Formula & Space group & Case & Functional & Remark & Result \\
\hline
Ba$_2$GeS$_3$ & C2/c & - & DFT (LDA) & doubtful & hole effective mass (harmonic mean over directions) 1.288 m_e \\
CF$_5$NS$_2$ & P$\bar{1}$ & ε$_{biax}$ = +1% in the (100) plane & DFT (LDA) & doubtful & hole effective mass (harmonic mean over directions) 7.256 m_e \\
ZnSiN2 & R3m & - & DFT (r2SCAN) & - & hole effective mass (harmonic mean over directions) 0.681 m_e \\
C$_{14}$H$_{12}$O$_8$S$_4$ & P$\bar{1}$ & ε$_{biax}$ = +1% in the (001) plane & r2SCAN+D3(BJ) & - & hole effective mass (harmonic mean over directions) 2.285 m_e \\
C12O12Ru4S4 & I-43m & at 3 GPa & optB88-vdW & doubtful & hole effective mass (harmonic mean over directions) 4.268 m_e \\
MgCd2Te3 & Cc & +1% uniaxial strain along [010], other dimensions held & DFT (r2SCAN) & - & hole effective mass (harmonic mean over directions) 0.319 m_e; energy difference ΔE with respect to the unstrained lattice 0.529 meV/atom; uniaxial stress (tension positive) 0.609 GPa \\
S & C2/c & pressure: 2 GPa & rev-vdW-DF2 & - & hole effective mass (harmonic mean over directions) 1.506 m_e \\
Al8P7As & Fmm2 & - & MS0 & doubtful & hole effective mass (harmonic mean over directions) 0.378 m_e \\